Within PBEsol ΔSCF on r2SCAN+rVV10 geometries, an O atom (bonded to H and C, and to W of the surface) of intact adsorbed acetic acid on bare W(110) (coverage 0.88 per nm²) (remark: not checked against measurements; at best metastable, as a reacted form is lower) is found to have a ΔBE(O 1s) vs. O bonded to H and C in AcOH(g), bare-surface work function added of -1.79 eV.

Within HSE06 ΔSCF on r2SCAN+rVV10 geometries, an O atom (bonded to Ru; one of 3 alike) of intact adsorbed RuO4 on HfO2(-111) (monoclinic, fluorinated, F coverage 18.3 nm⁻²) (adsorbed at an areal density of 0.76/nm²) (remark: not checked against measurements; the surface is metastable, as it has a lower form; a bond of the surface opens; less sure, as electrons probably drifted into a level that the hole pulls down) is found to have an O 1s core-level shift with respect to Ru-bound O in gaseous RuO4 of -0.07 eV.

An O atom (neighbours Zn at 1.89 Å (which has 3 O), In at 2.11 Å (5 O), In at 2.17 Å (5 O); 2.7 Å from the defect) at an O vacancy (charge 0; the missing O was bonded to 2 Ga and 1 Zn; nearest metals Ga at 1.4 Å, Ga at 1.6 Å, Zn at 2.2 Å, Ga at 3.3 Å and In at 3.3 Å) in low-density amorphous InGaZnO4 (5.24 g/cm³) was studied in r2SCAN ΔSCF (remark: not checked against measurements; a learned potential made the glass), where its O 1s core-level binding energy shift relative to the O average in the defect-free film equals -0.21 eV.

A Ca-for-Ga substitution (Ca(Ga)) in monoclinic gallium sesquioxide (charge -1, on the Ga site with 6 O at 1.94 to 2.07 Å, atom: O with 2 Ga at 1.79 Å and 1 Ca at 2.16 Å, 2.2 Å from the defect) was studied in HSE06 ΔSCF on r2SCAN geometries (remark: such values missed their lab check), where its O 1s core-level shift relative to the same site in the perfect crystal equals -1.08 eV and its O 1s core-level binding energy shift relative to the average over O sites in the perfect crystal equals -0.95 eV.

An O atom (neighbours In at 2.08 Å (which has 6 O), In at 2.17 Å (6 O), In at 2.17 Å (5 O), In at 2.63 Å (5 O); 2.7 Å from the defect) at interstitial H (charge -1; as H on metal; nearest metals In at 1.8 Å, In at 2.0 Å, Ga at 2.8 Å, In at 3.0 Å and In at 3.6 Å) in amorphous In-Ga mixed oxide with a molar In-to-Ga ratio of 1:2 was studied in r2SCAN ΔSCF (remark: not checked against measurements; a learned potential made the glass; usually not the lowest form at this charge; includes a lasting rearrangement of the glass; without the cell's charged background, about 0.2 eV higher per unit of positive charge), where its O 1s core-level binding energy shift relative to the O average in the defect-free film equals -0.97 eV.

Within r2SCAN ΔSCF, an O atom (of a hydroxyl; neighbours Ga at 1.92 Å (which has 4 O), Zn at 2.09 Å (4 O), Zn at 2.14 Å (4 O); H at 1.004 Å; 1.0 Å from the defect) at interstitial H (charge +1; as a hydroxyl; nearest metals Ga at 2.5 Å, Zn at 2.5 Å, Zn at 2.5 Å, Zn at 2.6 Å and Zn at 2.9 Å) in amorphous In-Ga-Zn oxide (In:Ga:Zn = 1:1:4) (remark: a learned potential made the glass; without the cell's charged background, about 0.2 eV higher per unit of positive charge) is found to have an O 1s core-level binding energy shift relative to the O average in the defect-free film of 2.07 eV.

Within r2SCAN ΔSCF on r2SCAN+rVV10 geometries, an O atom (bonded to C, and to Si of the surface) of intact adsorbed MeCHO on Si3N4 (amorphous, 4.3 NH2 + 4.3 NH per nm²) (adsorbed at an areal density of 0.86/nm²) (remark: not checked against measurements; one small patch, and a learned potential made the glass; the surface is metastable, as it has a lower form; at best metastable, as a reacted form is lower) is found to have a core-level O 1s binding-energy shift (relative to O bonded to C in gaseous MeCHO) of -3.41 eV, an initial-state part of the O 1s shift (relative to O bonded to C in gaseous MeCHO) of -1.61 eV and a final-state (screening) part of the O 1s shift (relative to O bonded to C in gaseous MeCHO) of -1.80 eV.

An O atom (neighbours Ga at 1.91 Å (which has 5 O), Zn at 1.98 Å (4 O), Zn at 2.06 Å (5 O), In at 2.08 Å (6 O); 3.38 Å from the defect) at an O vacancy (charge 0; the missing O was bonded to 2 In and 1 Zn; nearest metals In at 1.7 Å, Zn at 1.8 Å, In at 1.9 Å, In at 3.3 Å and Zn at 3.3 Å) in amorphous In-Ga-Zn oxide (In:Ga:Zn = 3:1:1) was studied in HSE06 ΔSCF on r2SCAN geometries (remark: not checked against measurements; a learned potential made the glass; it may ionize in a larger cell; includes a lasting rearrangement of the glass), where its O 1s core-level binding energy shift relative to the O average in the defect-free film equals 0.46 eV.